Simulation summary

Q: What does r²SCAN give for cubic Li₂YSn in F-43m, No. 216?
A: The volume is 22.4 Å³ per atom.